Simulation summary

DFT-PBE gives a neutral O monovacancy in BiRuO3 (R3c) (30-atom supercell, elemental reference states) a formation energy of 2.98 eV. PBE+D3 predicts that a neutral Ga-on-Se antisite (site 1 of 2) in γ-GaSe (52-atom host supercell, Se-rich regime) (remark: doubtful: it includes the strain energy of another functional's geometry) has a formation energy of 4.16 eV. DFT-PBEsol predicts that a neutral B vacancy in BAlAsSb (Pmm2) (32-atom cell, from the pure elements) has a formation energy of -0.70 eV. MACE-MPA-0 (machine-learned potential) predicts that a neutral Al-on-Sc antisite (site 2 of 2) in YScAlN3 (C2/m) (36-atom supercell, elemental reference states) has a formation energy of 1.80 eV.